DFT results

With vdW-DF-cx, we obtain for BiIn2GaO6 [R3] an orientationally averaged effective hole mass (harmonic average) of 2.703 m_0.
Calculations on SrMg2N2 [P-3m1] with PBE yield a stiffness matrix element C33 of 178.7 GPa and a stiffness matrix element C44 of 78.18 GPa.
Calculations on α-iron(II) sulfate [Cmcm] (ε_[100] = -1.2%, uniaxial) with HSE03 yield a computed Eg of 3.5 eV.
Calculations on InAlN2 [P3m1] with LDA yield an orientationally averaged effective hole mass (harmonic average) of 0.402 m_0.
Calculations on Pb2SSe [R-3m] (ε_[1-100] = -1.5%, uniaxial) with PET-MAD-S 1.6 (machine-learned potential) yield an E_strained − E_unstrained of 0.947 meV per atom and a uniaxial stress (tension positive) of -0.717 GPa.
Calculations on LaYAl2O6 [Imm2] with PBEsol yield an electron effective mass m* of 0.78 m_0.
With PET-OMat-S (machine-learned potential), we obtain for TiMoN2 [P63/mmc] (-3% biaxial strain in the (0001) plane) (remark: without LO-TO splitting) a highest-frequency Γ mode without LO–TO splitting of 657 cm-1.
With r2SCAN, we obtain for ZrWN [Cm] an E_f of -0.8 eV atom⁻¹.
With rev-vdW-DF2, we obtain for cadmium chloride [R-3m] (+1.5% (0001) biaxial strain) a lowest ω_opt(Γ) (< 0 if imaginary) of 126.7 cm-1.
With PBEsol, we obtain for α-berlinite aluminium phosphate (remark: doubtful) an orientationally averaged effective hole mass (harmonic average) of 3.782 m_0.
With PET-OMAD-S+D3(BJ) (machine-learned potential), we obtain for Ge2SiN4 [P2_1/m] (+2.4% (001) biaxial strain) an atomic volume of 12 A^3/atom.
Calculations on Ca3GeS [Imma] (-4.5% strain along [010], no Poisson relaxation) with PET-OMat-S+D3(BJ) (machine-learned potential) yield an E_strained − E_unstrained of 12.09 meV per atom and a uniaxial stress (tension positive) of -3.094 GPa.